We ran DFT (LDA) on Re at the Mn position (site 1 of 2) in tetragonal Mg1 Mn5 O8 [No. 119] (1-in-10 replacement) (remark: not the ground state; doubtful: it includes the strain energy of another functional's geometry) and found that its substitution energy is 3.26 eV.
We ran MACE-MPA-0 (machine-learned potential) on Na substituting for Nb in β-Nb2C [P-31m] (1 in 18) and found that its substitution energy is 3.44 eV.
When Ta substituting for Ti (5-fold site) in Ti5P3 [P63/mcm] (1 in 20) is calculated with DFT (LDA) (remark: doubtful: it includes the strain energy of another functional's geometry), the substitution energy is 0.75 eV.
When Ru at the Mo position in MAX-phase Mo2GaC (1-in-16 replacement) is calculated with DFT (LDA) (remark: doubtful: it includes the strain energy of another functional's geometry), the substitution energy is 0.86 eV.
We ran DFT-r2SCAN on Cd at the Zn position (site 1 of 6) in triclinic Ag1 In1 S5 Zn3 [No. 1] (1-in-12 replacement) and found that its substitution energy is 0.40 eV.
We ran MACE-MPA-0 (machine-learned potential) on Li at the Au position in rhombohedral Au1 In1 La1 Pd1 [No. 160] (1-in-8 replacement) and found that its substitution energy is 0.55 eV.
When Sb substituting for P in Al4PAs3 [I-42m] (1 in 5) is calculated with r2SCAN+rVV10, the substitution energy is 1.25 eV.
We ran DFT-PBEsol on Cl at the P position in tetragonal Fe1 Hf4 P1 [No. 124] (1-in-4 replacement) and found that its substitution energy is 1.76 eV.
When Pd substituting for Ru in YRuSi [P4/nmm] (1 in 8) is calculated with DFT-PBEsol, the substitution energy is -0.46 eV.
We ran SCAN on Zr substituting for Ta (site 1 of 3) in TaMoC2 [P3] (1 in 9) (remark: doubtful: it includes the strain energy of another functional's geometry) and found that its substitution energy is 0.46 eV.
We ran DFT-HSE06 on Ga substituting for Zn in ZnIn3AsTe4 [P1] (1 in 4) (remark: doubtful: it includes the strain energy of another functional's geometry) and found that its substitution energy is 0.97 eV.
When Se at the B position in AlB2-type titanium diboride [No. 191] (1-in-16 replacement) is calculated with PET-OMat-S (machine-learned potential), the substitution energy is 5.82 eV.
When Ag at the Rh position in rhombohedral La2 Ni1 Rh3 [No. 166] (1-in-12 replacement) is calculated with DFT-PBEsol, the substitution energy is 0.89 eV.
When Sr at the Sc position in 2H-ScCuO2 (1-in-8 replacement) is calculated with r2SCAN+D3(BJ), the substitution energy is 4.25 eV.
When Mn substituting for Cu in Ti3Ru2Cu [P4/mmm] (1 in 4) is calculated with r2SCAN+rVV10, the substitution energy is -0.31 eV.
We ran r2SCAN+D3(BJ) on Se at the S position in monoclinic O2 S2 Sn1 Sr2 [No. 12] (1-in-8 replacement) and found that its substitution energy is 0.36 eV.
We ran PET-OMat-S (machine-learned potential) on Cd substituting for Sc in SrSc2O4 [Fd-3m] (1 in 8) and found that its substitution energy is 7.48 eV.
When Rh at the Nb position in C15 NbCo2 [No. 227] (1-in-8 replacement) is calculated with DFT-r2SCAN (remark: doubtful: the cells may be in different spin or electronic states, so their differences needn't come from the stated change), the substitution energy is -2.94 eV.
When I at the S position in rhombohedral Cu1 Hf1 N1 S1 [No. 166] (1-in-8 replacement) is calculated with DFT-PBEsol, the substitution energy is 1.81 eV.
We ran DFT-r2SCAN on Pb substituting for As (site 1 of 2) in SrLaAs2O8 [I-4] (1 in 4) and found that its substitution energy is 5.14 eV.
When I at the Se position (site 1 of 2) in monoclinic ordered Hg0.5Zn0.5Se0.25Te0.75 [No. 6] (1-in-4 replacement) is calculated with TM (remark: doubtful: it includes the strain energy of another functional's geometry), the substitution energy is 0.54 eV.
We ran DFT-PBEsol on As at the O position (site 2 of 3) in monoclinic Ba6 F1 O5 [No. 12] (1-in-15 replacement) and found that its substitution energy is 4.16 eV.
When Pd at the Pt position in C15 Laves phase BaPt2 (1-in-16 replacement) is calculated with r2SCAN+rVV10, the substitution energy is 0.24 eV.
We ran DFT-PBEsol on Y substituting for Zr in ZrInSb2 [Amm2] (1 in 6) and found that its substitution energy is -0.69 eV.